DFT results

zincblende AlP in #216, vanadium-on-aluminum substitution by HSE06 => minimum V–P interatomic distance in charge state +1 2.34 angstrom, magnitude of the V displacement from its lattice site for defect charge +1 0.07 angstrom, minimum V–P interatomic distance in charge state 0 2.38 angstrom, magnitude of the V displacement from its lattice site for defect charge 0 0.05 angstrom, minimum V–P interatomic distance in charge state -1 2.42 angstrom, magnitude of the V displacement from its lattice site for defect charge -1 0.08 angstrom